Simulation summary

PtV2S6 [C2/m] / r²SCAN+rVV10 / states at the Fermi level per eV per atom of its element (Pt 5d) 0.035 / states at the Fermi level per eV per atom of its element (V 3d) 0.33 / states at the Fermi level per eV per atom of its element (S 3p) 0.15
GaPd2 [Pnma] / r2SCAN / states at the Fermi level per eV per atom of its element (Pd 4d) 0.29 / states at the Fermi level per eV per atom of its element (Ga 4s) 0.087 / states at the Fermi level per eV per atom of its element (Ga 4p) 0.41
PdAgAl2 [P4/mmm] / r2SCAN / states at the Fermi level per eV per atom of its element (Pd 4d) 0.12 / states at the Fermi level per eV per atom of its element (Ag 4d) 0.040 / states at the Fermi level per eV per atom of its element (Al 3p) 0.22
SrCoZnGe2 [I-4m2] / r2SCAN / states at the Fermi level per eV per atom of its element (Sr 4d) 0.20 / states at the Fermi level per eV per atom of its element (Co 3d) 0.63 / states at the Fermi level per eV per atom of its element (Zn 3d) 0.008 / states at the Fermi level per eV per atom of its element (Ge 4s) 0.013 / states at the Fermi level per eV per atom of its element (Ge 4p) 0.17
AlGa2LaPd [I-4m2] / r2SCAN / states at the Fermi level per eV per atom of its element (La 5d) 0.76 / states at the Fermi level per eV per atom of its element (La 4f) 0.072 / states at the Fermi level per eV per atom of its element (Pd 4d) 0.23 / states at the Fermi level per eV per atom of its element (Ga 4s) 0.030 / states at the Fermi level per eV per atom of its element (Ga 4p) 0.34 / states at the Fermi level per eV per atom of its element (Al 3p) 0.21
Pt3ZnZr2 [P4mm] / r2SCAN / states at the Fermi level per eV per atom of its element (Zr 4d) 0.54 / states at the Fermi level per eV per atom of its element (Pt 5d) 0.14 / states at the Fermi level per eV per atom of its element (Zn 3d) 0.003
Pt4Y3Zn2 [C2/m] / r2SCAN / states at the Fermi level per eV per atom of its element (Y 4d) 0.72 / states at the Fermi level per eV per atom of its element (Pt 5d) 0.18 / states at the Fermi level per eV per atom of its element (Zn 3d) 0.009
AuMg2SiSr [I4mm] / r2SCAN / states at the Fermi level per eV per atom of its element (Sr 4d) 0.55 / states at the Fermi level per eV per atom of its element (Au 5d) 0.052 / states at the Fermi level per eV per atom of its element (Si 3p) 0.42
BaCaCuSi3 [Fmmm] / r2SCAN / states at the Fermi level per eV per atom of its element (Ba 5d) 0.18 / states at the Fermi level per eV per atom of its element (Ca 3d) 0.16 / states at the Fermi level per eV per atom of its element (Cu 3d) 0.045 / states at the Fermi level per eV per atom of its element (Si 3p) 0.15
MgGaGe [R-3m] / r2SCAN / states at the Fermi level per eV per atom of its element (Ga 4s) 0.15 / states at the Fermi level per eV per atom of its element (Ga 4p) 0.19 / states at the Fermi level per eV per atom of its element (Ge 4s) 0.064 / states at the Fermi level per eV per atom of its element (Ge 4p) 0.19
Al2BaMg3 [C2/m] / r2SCAN / states at the Fermi level per eV per atom of its element (Ba 5d) 0.59 / states at the Fermi level per eV per atom of its element (Al 3p) 0.85
HfZrSi4 [Amm2] / r2SCAN / states at the Fermi level per eV per atom of its element (Hf 5d) 0.35 / states at the Fermi level per eV per atom of its element (Zr 4d) 0.39 / states at the Fermi level per eV per atom of its element (Si 3p) 0.10